Crystal	Symmetry	Case	Theory	Remark	Formation energy [eV]
MnAu$_5$Al	P4/mmm, #123	neutral Au-on-Mn antisite, 28-atom supercell, elemental reference states	rMS-RPBEl	doubtful: it includes the strain energy of another functional's geometry	0.9
Ti2VMo5N4	Pmm2	neutral Ti vacancy (site 2 of 2), 24-atom cell, from the pure elements	HSE06	doubtful: it includes the strain energy of another functional's geometry	3.9
CaCu$_4$In$_8$	C2/m, #12	neutral Cu monovacancy, 26-atom supercell, elemental reference states	HSE06	doubtful: it includes the strain energy of another functional's geometry	0.0
Sc$_2$CrPt$_9$	P4/mmm, #123	neutral Pt monovacancy (site 1 of 4), 24-atom supercell, elemental reference states	PBEsol	-	2.1
PdAu2Zn2	R-3m	neutral Au-on-Zn antisite, 35-atom cell, from the pure elements	HSE06	doubtful: it includes the strain energy of another functional's geometry	0.9
Cu6Zn6In	C2/m	neutral In-on-Cu antisite (site 2 of 2), 26-atom cell, from the pure elements	rev-vdW-DF2	doubtful: it includes the strain energy of another functional's geometry	1.6
angelellite (Fe$_4$As$_2$O$_{11}$)	P$\bar{1}$, #2	neutral Fe monovacancy (site 2 of 2), 34-atom supercell, elemental reference states	PBEsol	not the ground state	3.2
Pb$_2$ZrTiO$_6$	Cm, #8	neutral O monovacancy (next to 1 Pb, 1 Ti and 1 Zr), 40-atom supercell, elemental reference states	HSE06	-	5.1
NbTi$_3$O$_8$	C2/m, #12	neutral O interstitial, 36-atom supercell, elemental reference states	HSE06	doubtful: it includes the strain energy of another functional's geometry	-1.3
RuPtGa$_2$	P4/mmm, #123	neutral Ru-on-Ga antisite, 32-atom supercell, elemental reference states	PET-OMAD-S (machine-learned potential)	-	2.2
BaCu$_2$Sb$_2$	P4/nmm, #129	neutral Ba monovacancy, 30-atom supercell, elemental reference states	r²SCAN	-	4.0
Hf$_3$Ti$_2$N$_5$	I4/mmm, #139	neutral Hf monovacancy (site 2 of 2), 50-atom supercell, elemental reference states	r²SCAN	-	1.9